DFT results

Mo12PtAg2Al (P2/m), neutral Mo-on-Ag antisite (site 2 of 2), 32-atom cell, from the pure elements by BEEF-vdW (remark: doubtful: it includes the strain energy of another functional's geometry) → ΔEf -1.5 eV
TlNa2As (P21/m), neutral sodium-on-thallium antisite defect, 32-atom supercell, referenced to the pure elements by HSE06 hybrid DFT (remark: doubtful: it includes the strain energy of another functional's geometry) → ΔEf -0.2 eV
AgKCsSb (P21/m), neutral interstitial antimony, 32-atom supercell, referenced to the pure elements by MACE-MPA-0+D3(BJ) (machine-learned potential) → ΔEf 1.0 eV
InIr4Sr2Ge3 (P-4m2), neutral germanium-on-iridium antisite defect (site 1 of 3), 30-atom supercell, referenced to the pure elements by DFT (PBEsol) → ΔEf 1.4 eV
CaCuF6 (R-3), neutral Ca vacancy, 32-atom cell, from the pure elements by HSE06 hybrid DFT (remark: doubtful: it includes the strain energy of another functional's geometry) → ΔEf 13.9 eV
In2SeS (P63mc), neutral indium vacancy defect (site 2 of 4), 48-atom supercell, referenced to the pure elements by rVV10 → ΔEf 2.6 eV
Ni2VTe3 (P21/m), neutral tellurium-on-nickel antisite defect (8-fold site), 24-atom supercell, referenced to the pure elements by PET-OMat-S (machine-learned potential) (remark: doubtful: it includes the strain energy of another functional's geometry) → ΔEf 2.1 eV
Ta2IrAl3 (P63/mmc), neutral Ir-on-Ta antisite, 36-atom cell, from the pure elements by HSE06 hybrid DFT (remark: doubtful: it includes the strain energy of another functional's geometry) → ΔEf -0.1 eV
La2Pd5Si2 (P4/mmm), neutral Pd vacancy (12-fold site), 36-atom cell, from the pure elements by r2SCAN+SOC (remark: doubtful: it includes the strain energy of another functional's geometry) → ΔEf 1.5 eV
In3Ga4AsSb6 (Cm), neutral In-on-Sb antisite (site 3 of 6), 42-atom cell, from the pure elements by r2SCAN+rVV10 (remark: doubtful: it includes the strain energy of another functional's geometry) → ΔEf 1.4 eV
Cu4ScMg (F-43m), neutral magnesium vacancy defect, 48-atom supercell, referenced to the pure elements by HSE06 hybrid DFT (remark: doubtful: it includes the strain energy of another functional's geometry) → ΔEf 1.8 eV
ZnRh2B (P21/m), neutral boron vacancy defect, 32-atom supercell, referenced to the pure elements by HSE06 hybrid DFT (remark: doubtful: it includes the strain energy of another functional's geometry) → ΔEf 2.2 eV